{"formula": "rutile TiO2 with 1 Al_Ti and 1 Li_i per 8-f.u. cell", "case": "lowest arrangement found, stress-free, space group P1, the ideal rutile cell's axes a ≤ b", "xc": "DFT (LDA)", "remark": "the same calculation in r2SCAN+rVV10 missed its lab check; the cell is polar, so this may be a frozen ferroelectric's response; undoped rutile TiO2 comes out much too soft", "soft-mode frequency along a [cm-1]": 109, "soft-mode frequency along b [cm-1]": 91, "soft-mode frequency along c [cm-1]": 130, "soft-mode share of the ionic permittivity along a": 0.15, "soft-mode share of the ionic permittivity along b": 0.18, "soft-mode share of the ionic permittivity along c": 0.13}